Computed values

| compound | space group | case | theory | remark | result |
|---|---|---|---|---|---|
| amorphous Si2N2O substrate exposing 1.7 NH2, 3.4 OH and 3.4 NH sites per square nanometer | - | reaction Ru(tmm)(CO)3 → Ru(tmm)(CO)2* + CO (Ru(tmm)(CO)3 = tricarbonyl(trimethylenemethane)ruthenium) at a full inhibitor layer of (dimethylamino)trimethylsilane (bound by SiMe3(NMe2) + H* → SiC3H9* + C2H7N; 2.5 per nm²), less one molecule per cell,, A = 1.18 nm², P = 10 Pa | transition-state theory on HSE06-D3(BJ)//r2SCAN+rVV10 | not checked against measurements; its edge-sharing tetrahedra may be unusually reactive; one patch of a glass that a learned potential made; the slab has a lower form; with estimated vibrations | Arrhenius activation energy of the reaction from the adsorbed state at 250 °C 1.86 eV; decadic logarithm of the rate coefficient in s⁻¹ for reaction out of the adsorbed state at 250 °C -4.2; log10(k_−1/s⁻¹) for the reverse step at 250 °C 7.0; activation energy from the local Arrhenius slope for gaseous product desorption at 250 °C 0.25 eV; log10 of the desorption rate constant of the gaseous product in s⁻¹ at 250 °C 10.9; log10 of the reaction probability at 250 °C -16.7 |
| amorphous In-Nb oxide (In:Nb = 5:1) | - | - | DFT-r2SCAN | a learned potential made the glass; not checked against measurements | average Bader charge on In atoms 1.95 e; average Bader charge on Nb atoms 2.82 e; average Bader charge on O atoms -1.26 e |
| aqueous [TiF6]³⁻ | - | octahedral, doublet | ωB97M-V/SMD//B3LYP-D4 with no outer waters | - | Ti–F Wiberg bond index (min) 0.40; WBI_max(Ti–F) 0.52 |
| isolated neutral Ba–Lu atom pair | - | lowest-lying state found, central collision (b = 0), energy in the centre-of-mass frame | scalar-relativistic r2SCAN | not checked against measurements | distance of closest approach r0 at E = 1000 eV 0.745 Å; distance of closest approach r0 at E = 3000 eV 0.551 Å |
| InGaZnO4 in a low-density amorphous state at 4.75 g/cm³ | - | In atom (bonded to 5 O; 3.50 Å from the defect) at interstitial H (charge -1; as H on metal; nearest metals In at 1.8 Å, Ga at 2.8 Å, In at 3.1 Å, In at 3.1 Å and Zn at 3.2 Å) | LAK on r2SCAN geometries | such values missed their lab check, which had only other elements; a learned potential made the glass; usually not the lowest form at this charge | ¹¹⁵In NQCC (C_Q) 256 MHz |
| clean Ge(100)-p(2×2) with buckled dimers | - | C atom (in C2H5; bonded to 3 H and C) of reacted ZnEt2 (split into C2H5Zn (on Ge) and C2H5 (on Ge)), coverage = 0.78/nm2 | HSE06 ΔSCF on r2SCAN+rVV10 geometries | not checked against measurements; other products may be lower | core-level C 1s binding-energy shift (relative to C bonded to 3 H and C in gaseous ZnEt2) -0.91 eV |
| F-terminated m-HfO2(-111) (18.3 F nm⁻²) | - | reaction Hf* + pyridine(g) → Hf(py)* (py = pyridine) at a top Hf atom (originally bonded to already come out onto the surface, 6.3 Å from its site, and has 6 F), after surface restructuring, in a cell of 1.31 nm² | HSE06-D3(BJ)//r2SCAN+rVV10 | not checked against measurements; the surface has many rebuilt forms, and lower ones may exist; the surface is metastable, as it has a lower form | ligand uptake energy (negative = exothermic) -1.75 eV |
| planar-constrained hexagonal h-AlN with 8.33% of the cations replaced by Zn and 8.33% by Hf | - | zero pressure, one Al40Zn4Hf4N48 SQS | HSE06 on r2SCAN+rVV10 geometries | not checked against measurements | relative energy with respect to the wurtzite phase 183.4 meV per formula unit |
| tetragonal (P42/nmc) HfO2 with Si on 9.38% of the cation sites | - | stress-free, one quasi-random Hf29Si3O64 cell | DFT (LDA) | the same calculation in r2SCAN+rVV10 missed its lab check; the tetragonal cell is distorted, and is tetragonal only on average | mean static dielectric constant at fixed strain 34.1; lowest principal static κ at fixed strain 18.5; intermediate principal static κ at fixed strain 34.8; largest eigenvalue of the static dielectric tensor at fixed strain 49.0 |
| Ru | P63/mmc | solute Ag on the (0001) surface, unreconstructed, with the B step (close-packed, with a triangular microfacet), on the vicinal (01-19) surface with terraces 10.5 Å wide on average, between A and B steps in turn, one Ag per 8.1 Å of step, with Ag as an adatom on the terrace, in an fcc hollow | DFT-PBEsol | - | height relative to the unrelaxed terrace 2.16 Å; closest Ag-Ru contact 2.71 Å |
| gaseous Mo(NH2)4⁻ | - | doublet, anion of: tetraamidomolybdenum | r2SCAN-D4//ωB97X-D3(BJ) | a ground state's spin is unsure | electronic energy of the quartet relative to the doublet 0.06 eV |
| splitting of adsorbed SiH2Cl into adsorbed SiH2 and one chlorine adatom on the silicon-terminated (10-11) plane of hexagonal MoSi2 | - | - | RPBE//rev-vdW-DF2 | a pose with a barely broken bond is lower; the path may rise further; only an estimate, as no saddle converged | activation energy from the adsorbed reactant 0.04 eV |
| gas-phase dissociative electron attachment e⁻ + AlMe(OH) → Al(OH) + CH3⁻ | - | - | r2SCAN-D4//ωB97X-D3(BJ) | not checked against measurements | thermochemical threshold at 0 K 1.66 eV |
| clean W(110) | - | ordered monolayer of the carboxylic acid C13H26O2 (R-COOH → RCOO* + ½ H2, R = dodecyl) | rev-vdW-DF2 | this kind of calculation missed its lab check; at one density or more, a carboxylate has bent over, and binds through its carbon too; at one density or more, a packing with broken molecules is lower, so the layer may not last | molecular areal density of lowest energy per molecule (candidates 3.54, 4.04 and 4.72) 3.54 molecules/nm² |
| cassiterite (tin dioxide) | - | vacancy on the O sublattice, defect charge q = 0, orientation-averaged | r2SCAN + T-matrix and Boltzmann transport | this method missed its lab check; a lower structure may have been missed; this charge state may not be the stable one | threshold defect concentration (10% decrease in lattice thermal conductivity κ_lat, 300 K) 1.1e+19 cm^-3; threshold defect concentration (50% decrease in lattice thermal conductivity κ_lat, 300 K) 1.8e+20 cm^-3 |
| amorphous In-Ga-Zn-O (In:Ga:Zn = 4:1:1) | - | O atom (bonded to 3 In; 3.02 Å from the defect) at interstitial H (charge +1; as a hydroxyl; nearest metals Zn at 2.5 Å, In at 2.6 Å, Ga at 2.6 Å, In at 2.7 Å and In at 3.0 Å) | HSE06 on r2SCAN geometries | such values missed their lab check; a learned potential made the glass | NQCC C_Q for ¹⁷O 3.42 MHz |
| interstitial O inside the layer in free-standing monolayer 2H-MoTe2 | - | - | DFT-HSE06 | not checked against measurements | binding energy of the free neutral atom to the sheet (positive if bound) 2.88 eV |
| reaction Ti(CH3CH(CH2)CH3)(N(CH3)2)2Cl* → Ti(N(CH3)2)2Cl* + CH3CH(CH2)CH3* on Al-terminated Al3Ti(110) | - | - | rev-vdW-DF2 | this method puts whole depositions too far uphill | surface reaction energy ΔE, each adsorbate in its own cell -0.40 eV |
| gaseous Ge(dmamp) | - | name: (1-dimethylamino-2-methyl-2-propoxo)germanium | ωB97M-V//ωB97X-D3(BJ) | - | Ge 4p component of the MO emptied upon vertical ionization 88 %; O 2p component of the MO emptied upon vertical ionization 7 %; r_rms (ionized orbital, vertical ionization) 1.8 Å |
| one Mg atom on free-standing pristine monolayer 1T-SnS2 | - | at the transition state for passing through | r2SCAN+rVV10 | the spin state depends on the k-mesh | Hirshfeld spin moment of Mg 0.00 μ_B; total magnetization 0 μ_B |
| Mo(110) with one threefold-site O atom per two top-layer Mo atoms (2×1 periodicity) | - | Cl atom (bonded to Mo, and to 2 Mo of the surface; one of 2 alike) of intact adsorbed MoCl5, coverage = 0.89/nm2 | PBEsol ΔSCF on r2SCAN+rVV10 geometries | not checked against measurements; partly dissociated, with a bond stretched by over 18%; at best metastable, as a reacted form is lower | Cl 2p3/2 binding energy shift relative to Cl bonded to H in gas-phase HCl (work function of the adsorbate-free surface added) -3.13 eV |
| a-SiO2 with a surface OH coverage of 4.1 per nm² | - | tetrakis(dimethylamido)hafnium adsorbed on a full inhibitor layer of tris(dimethylamino)(methyl)silane (bound by SiMe(NMe2)3 + H* → SiC5H15N2* + C2H7N; 1.4 per nm²), less one molecule per cell,, surface cell area 1.45 nm² | transition-state theory on optB88-vdW//r2SCAN+rVV10 | not checked against measurements; one patch of a glass that a learned potential made; the slab has a lower form; with estimated vibrations | Ea(molecular desorption, 250 °C) in the Arrhenius rate law 1.46 eV; 150 °C rate constant for desorption as the intact molecule, as log10(k/s⁻¹) 1.6; 250 °C rate constant for desorption as the intact molecule, as log10(k/s⁻¹) 5.0; 350 °C rate constant for desorption as the intact molecule, as log10(k/s⁻¹) 7.2 |
| gas-phase dissociative ionization e⁻ + Cu(acac)(SMe2) → Cu(acac) + Me2S⁺ + 2 e⁻ | - | acac: acetylacetonato | PBE0-D3(BJ)//ωB97X-D3(BJ) | not checked against measurements | thermochemical threshold at 0 K 9.80 eV |
| OH* dissociation to H* and O* on the Co/Si-terminated CoSi(100) surface | - | - | rev-vdW-DF2 | this method missed its lab check | activation energy from the adsorbed reactant 1.15 eV |
| CF4/H/Si0.5Ge0.5(100)-(2×1) with 1 ML H, i.e. one H per surface dimer atom | - | adsorbed as the whole molecule, 0.82 per square nanometre | r2SCAN+rVV10 | one random arrangement of the alloy | sum of the net atomic Bader charges over the adsorbate -0.04 e; vacuum level shift upon adsorption -0.02 eV |
| D019 MoRh3 | P63/mmc | r2SCAN structure | LAK | - | average Fermi velocity 4.35 ×10⁵ m/s |
| diamond cubic silicon | - | yttrium in an interstitial position (Y_i), q = 0, S = 3/2, approximately Td symmetry | DFT-HSE06 | the ground state is unsure; probably depends on the cell's size | total spin population on the Si atoms 2.57 electrons; total spin population on the Y atoms 0.43 electrons |
| GaEt3 adsorbed on bare anatase TiO2(101) | - | adsorbed as the whole molecule, 0.86 per square nanometre | r2SCAN+rVV10 | - | surface deformation energy 0.21 eV; adsorbate deformation energy 0.34 eV; adsorbate-surface interaction energy E_int at the adsorbed geometry -1.97 eV; non-local dispersion part of the adsorption energy -0.62 eV |
| amorphous Ga2O3 | - | O atom (bonded to 3 Ga; 3.08 Å from the defect) at an O vacancy holding one H (charge +1; as H on metal; the missing O was bonded to 4 Ga; nearest metals Ga at 1.8 Å, Ga at 2.1 Å, Ga at 2.2 Å, Ga at 2.3 Å and Ga at 3.4 Å) | HSE06 on r2SCAN geometries | such values missed their lab check; a learned potential made the glass | NQCC C_Q for ¹⁷O 5.90 MHz |
| reaction SiBr* + H* → HBr* + Si* on Si-terminated C54-TiSi2(111) | - | - | rev-vdW-DF2 | not checked against measurements; the surface itself rearranges | surface reaction energy ΔE, each adsorbate in its own cell 1.13 eV |
| surface reaction SiHF* → SiF* + H* on the Si-terminated IrSi(011) surface (axes b < a < c) | - | - | optB88-vdW//rev-vdW-DF2 | the same calculation in rev-vdW-DF2 missed its lab check | activation energy from the adsorbed reactant 0.59 eV |
| vacant O site in amorphous In–Ga–Zn oxide (In:Ga:Zn = 3:1:2) | - | mean over samples | HISS | a learned potential made the glass; not checked against measurements; some of its traps are shallow in r2SCAN, and may ionise in a larger cell | depth of the thermodynamic transition level ε(+2/0) below the CBM, using the most stable site for each charge -0.15 eV |